First-principles data

baddeleyite (ZrO₂), Cl–Sr complex (Cl(O)–Sr(Zr)), charge -2, spin 1/2, on the O site with 3 Zr at a mean 2.09 Å, about C1 symmetry, nucleus: Zr with 7 O at 2.06 to 2.30 Å, 3.09 Å from the atom with the most spin by HSE06 (remark: hardly checked against measurements for such a metal; much of the isotropic part may be the PAW potential's error; the isotropic part is numerically unsure by about 3 MHz; the orbital term is left out, and may be large; the isotropic part lacks core polarization) => ⁹¹Zr principal hyperfine coupling constant of smallest magnitude 16.8 MHz, intermediate-magnitude principal value of the ⁹¹Zr hyperfine tensor 34.9 MHz, largest-magnitude principal value of the ⁹¹Zr hyperfine tensor 43.1 MHz